First-principles data

Task: estimate the HSE06 with spin-orbit coupling result for cubic antiperovskite Ca3GeO (Pm-3m).
Answer: difference between the direct and fundamental band gaps (HSE06+SOC) 0.00 eV and SOC-induced band gap narrowing (HSE06) 0.06 eV

Task: estimate the HSE06 with spin-orbit coupling result for BiAlTeCl4 (I-4).
Answer: difference between the direct and fundamental band gaps (HSE06+SOC) 0.03 eV and SOC-induced band gap narrowing (HSE06) 1.43 eV

Q: What does HSE06 with spin-orbit coupling give for AsS (Pbcn)?
A: The difference between the direct and fundamental band gaps (HSE06+SOC) is 0.00 eV and the SOC-induced band gap narrowing (HSE06) is 0.01 eV.

Task: estimate the HSE06 with spin-orbit coupling result for Bi2Sb2S3 (R-3m).
Answer: difference between the direct and fundamental band gaps (HSE06+SOC) 0.00 eV and SOC-induced band gap narrowing (HSE06) -0.20 eV

Task: estimate the HSE06 with spin-orbit coupling result for SrNb8O14 (Pbam).
Answer: difference between the direct and fundamental band gaps (HSE06+SOC) 0.00 eV and SOC-induced band gap narrowing (HSE06) 0.00 eV

Task: estimate the HSE06 with spin-orbit coupling result for SrPt4As6 (C2/c).
Answer: difference between the direct and fundamental band gaps (HSE06+SOC) 0.07 eV and SOC-induced band gap narrowing (HSE06) -0.07 eV

Q: What does HSE06 with spin-orbit coupling give for kesterite Cu2ZnSiTe4?
A: The difference between the direct and fundamental band gaps (HSE06+SOC) is 0.19 eV and the SOC-induced band gap narrowing (HSE06) is 0.22 eV.

Task: estimate the HSE06 with spin-orbit coupling result for BaPb3Te4 (R-3m).
Answer: difference between the direct and fundamental band gaps (HSE06+SOC) 0.00 eV and SOC-induced band gap narrowing (HSE06) 0.90 eV

Task: estimate the HSE06 with spin-orbit coupling result for SrBi2Te4 (R-3m).
Answer: difference between the direct and fundamental band gaps (HSE06+SOC) 0.00 eV and SOC-induced band gap narrowing (HSE06) 1.03 eV

Task: estimate the HSE06 with spin-orbit coupling result for Bi3GeS6 (R-3).
Answer: difference between the direct and fundamental band gaps (HSE06+SOC) 0.14 eV and SOC-induced band gap narrowing (HSE06) 0.00 eV

Task: estimate the HSE06 with spin-orbit coupling result for Rb2TeCl4 (I4/mmm).
Answer: difference between the direct and fundamental band gaps (HSE06+SOC) 0.11 eV and SOC-induced band gap narrowing (HSE06) -0.02 eV

Task: estimate the HSE06 with spin-orbit coupling result for Bi3O2S3 (I4/mmm).
Answer: difference between the direct and fundamental band gaps (HSE06+SOC) 0.00 eV and SOC-induced band gap narrowing (HSE06) 0.46 eV